formula; symmetry; case; functional; result
β-HgS; F-43m; Br substituting for S, 1 in 16; PET-MAD-S 1.6 (machine-learned potential); substitution energy E_sub -0.70 eV
CrSeTe; P3m1, No. 156; -; GGA-PBEsol; "mean density of states in a window of roughly ±0.2 eV centred on EF 0.520 states/eV per atom; mean magnitude of the group velocity on the Fermi surface 4.365 10⁵ m/s; electron spin polarization in an energy window around EF 55.43 %; largest atomic spin magnetic moment 2.450 μB"
FeB-type TiSi; Pnma, No. 62; Ta-on-Ti substitution, 6.25% Ta substitution; GGA-PBE; mean density of states in a window of roughly ±0.4 eV centred on EF 0.416 states/eV per atom
AgCoAl(100); I4mm, No. 107; d_slab = 5.8 Å; GGA-PBE; mean density of states in a window of roughly ±0.2 eV centred on EF 1.101 states/eV per atom
Li2TaNbO6; R3, No. 146; W-on-Nb substitution, site fraction 1/4; GGA-PBEsol; net spin magnetization integrated over the cell 0.998 μB
InGa2P3; Cmc21; (110) surface, 3.9 Å film; WC; theoretical Eg 2.19 eV
half-Heusler ScPdSb; -; neutral Pd antisite on the Sc site, 24-atom supercell, referenced to the pure elements; PET-OMAD-S (machine-learned potential); E_f 3.13 eV
CsRb4Ca2As3; I4/mmm, No. 139; -; PET-OMat-S (machine-learned potential); heat of formation -0.53 eV/atom
Ru5Si3(100); Pbam, No. 55; d_slab = 5.2 Å; LDA; mean density of states in a window of roughly ±0.2 eV centred on EF 0.983 states/eV per atom
ScInN2(110); P4/mmm, No. 123; d_slab = 9.1 Å; GGA-PBEsol; IP 3.89 eV
TiSiC2; P63mc; -; LDA; theoretical Eg 0.95 eV
1T-PdTe2(10-10); -; d_slab = 7.1 Å; WC; work function 4.80 eV